First-principles data

## MgLiRbI4 (space group I222, No. 23)
r2SCAN results
computed smallest direct band-gap energy Eg,dir: 4.62 eV

## GaRb2H3 (space group R3m, No. 160)
r2SCAN results
heat of formation: -0.3 eV per atom